Mg2GeSiN4 in I-4 by HSE → volume 11 A^3/atom
AgBS2 in C2/c by HSE (remark: doubtful: it relaxed to a cell whose proportions differ from the given one's by over 8%) → volume 21 A^3/atom
niobium tungsten molybdenum boride (NbW2MoB4) in Amm2 by LDA → volume 10 A^3/atom
Sr2CAs2ClBr in Cm by SevenNet-0+D3(BJ) (machine-learned potential) (remark: doubtful: it relaxed to a cell whose proportions differ from the given one's by over 8%) → volume 27 A^3/atom
Sc2VPO8 in I-4m2 by LDA → volume 11 A^3/atom
Ge6SSe4Te in P3m1 by PET-OMat-S (machine-learned potential) → volume 24 A^3/atom
Si7C in Pm by LDA → volume 17 A^3/atom
Li4CuNBrCl in Imm2 by r²SCAN → volume 16 A^3/atom
MgAg2GeSe4 in I-4, +0.8% [100] uniaxial strain by HSE → volume 26 A^3/atom
barium metatantalate in P4/mmm by PET-OMat-S (machine-learned potential) → volume 15 A^3/atom
infinite-layer SrCuO2 in P4/mmm by r²SCAN → volume 13 A^3/atom
SrZrCu2 in P4/mmm by GGA-PBEsol → volume 20 A^3/atom
tin silicide (SnSi7) in R3m, -2% biaxial strain parallel to (0001) by GFN1-xTB (tight binding) → volume 22 A^3/atom
intermetallic Ru3Ni2Al5 in P2/m by HSE → volume 13 A^3/atom
LaRhIn5 in P4/mmm by r²SCAN → volume 24 A^3/atom
tantalum vanadium carbide (Ta4V2C3) in P3m1 by LDA → volume 12 A^3/atom